{"formula": "TaHBr4 + BH3 → TaH2Br3 + BH2Br (gas-phase ligand exchange)", "xc": "PW6B95-D3(BJ)//ωB97X-D3(BJ)", "remark": "not checked against measurements", "ΔH_rxn at 298 K [kJ mol⁻¹]": 55.1}
{"formula": "gas-phase ligand exchange Co(acac)2 + Si2H6 → CoH(acac) + CH3C(O)CHC(CH3)OSiH2SiH3", "case": "acac: acetylacetonate", "xc": "PBE0-D3(BJ)//ωB97X-D3(BJ)", "remark": "not checked against measurements", "ΔH_rxn at 298 K [kJ mol⁻¹]": 159.3}
{"formula": "Br + Al(CH3)3 → HBr + Al(CH2)(CH3)2 (abstraction, gas phase)", "xc": "CCSD(T)//ωB97X-D3(BJ)", "ΔH_rxn at 298 K [kJ mol⁻¹]": 42.6}
{"formula": "gas-phase protolytic ligand exchange between GaF3 and HN(CH3)2 forming Ga(N(CH3)2)F2 and HF", "xc": "PW6B95-D3(BJ)//ωB97X-D3(BJ)", "ΔH_rxn at 298 K [kJ mol⁻¹]": 21.6}
{"formula": "gas-phase abstraction Ir(acac)(CO)2 + O → Ir(CH3C(O)CHC(CH2)O)(CO)2 + OH", "case": "acac: acetylacetonate", "xc": "ωB97M-V//ωB97X-D3(BJ)", "remark": "this method missed its lab check on transition metals' reaction enthalpies", "ΔH_rxn at 298 K [kJ mol⁻¹]": -34.8, "Gibbs free energy of reaction at 100 °C and 1 bar [kJ mol⁻¹]": -44.3, "Gibbs free energy of reaction at 200 °C and 1 bar [kJ mol⁻¹]": -47.3, "Gibbs free energy of reaction at 300 °C and 1 bar [kJ mol⁻¹]": -50.5, "Gibbs free energy of reaction at 400 °C and 1 bar [kJ mol⁻¹]": -53.8}
{"formula": "gas-phase ligand exchange Sc(N(CH3)2)3 + AlCl3 → Sc(N(CH3)2)2Cl + Al(N(CH3)2)Cl2", "xc": "PBE0-D3(BJ)//ωB97X-D3(BJ)", "remark": "not checked against measurements", "ΔH_rxn at 298 K [kJ mol⁻¹]": -77.6}
{"formula": "HfH2Cl2 + BH3 → HfH3Cl + BH2Cl (gas-phase ligand exchange)", "xc": "r2SCAN-D4//ωB97X-D3(BJ)", "remark": "not checked against measurements", "ΔH_rxn at 298 K [kJ mol⁻¹]": 121.8}
{"formula": "the gas-phase ligand exchange NbH2Cl3 + SiH4 → NbH3Cl2 + SiH3Cl", "xc": "CCSD(T)//ωB97X-D3(BJ)", "remark": "not checked against measurements", "ΔH_rxn at 298 K [kJ mol⁻¹]": 42.4}